At the optB88-vdW//PBE0-D3(BJ) level, the gas-phase reaction Zr(N(CH3)2)3Cp → Zr(CH3NCH2)(N(CH3)2)Cp + HN(CH3)2 (remark: the same calculation in ωB97M-V missed its lab check on main-group barriers; the saddle lies below the separated products) shows an activation enthalpy at 298 K (one step) of 117.3 kJ/mol.
At the PBE0-D3(BJ) level, the gas-phase reaction Zr(NEtMe)(OMe)3 → ZrH(OMe)3 + MeN=CHMe (remark: not checked against measurements; the saddle lies below the separated products) shows an activation enthalpy at 298 K (one step) of 163.7 kJ/mol and an activation entropy at 298 K and 1 bar (one step) of -9 J/(mol K).
At the PBE0-D3(BJ) level, the gas-phase reaction TeF2 + NH3 → TeF(NH2) + HF (remark: not checked against measurements; the barrier from the reactants' complex may be much higher) shows an activation enthalpy at 298 K (one step, from separated reactants) of 49.2 kJ/mol and an activation entropy at 298 K and 1 bar (one step, from separated reactants) of -153 J/(mol K).
At the optB88-vdW//PBE0-D3(BJ) level, the gas-phase reaction Al(CH3CH(CH2)CH3)2I → Al(CH3CH(CH2)CH3)(CH3)I + CH3CHCH2 (remark: the same calculation in ωB97M-V missed its lab check on main-group barriers) shows an activation enthalpy at 298 K (one step) of 128.8 kJ/mol.
At the ωB97M(2)//PBE0-D3(BJ) level, the gas-phase reaction cyclo[CH2CH2CH2CH2CHCH] → chd + H2 (chd: 1,3-cyclohexadiene) (remark: the same calculation in ωB97M-V missed its lab check on main-group barriers) shows an activation enthalpy at 298 K (one step) of 261.7 kJ/mol.
According to PBE0-D3(BJ)//ωB97X-D3(BJ), the reaction of TaCl₅ with Si₂Cl₆ to form Ta(SiCl₃)Cl₄ and SiCl₄ in the gas phase (remark: not checked against measurements; a far lower saddle may exist) has an activation enthalpy at 298 K (from separated reactants, singlet path) of 162.4 kJ/mol.
According to r²SCAN-D4//ωB97X-D3(BJ), the gas-phase oxidative addition RhCp + CH3OH → RhH(CH3O)Cp (remark: the same calculation in ωB97M-V missed its lab check on activation energies) has an activation enthalpy at 298 K (from separated reactants, singlet path) of -42.2 kJ/mol.
At the ωB97M-V//PBE0-D3(BJ) level, the gas-phase reaction Sb(NHtBu)3 → Sb(NH2)(NHtBu)2 + Me2C=CH2 (remark: not checked against measurements) shows an activation enthalpy at 298 K (one step) of 271.7 kJ/mol, a Gibbs energy of activation at 298 K and 1 bar (one step) of 272 kJ/mol, a Gibbs energy of activation at 500 K and 1 bar (one step) of 273 kJ/mol and a Gibbs energy of activation at 700 K and 1 bar (one step) of 274 kJ/mol.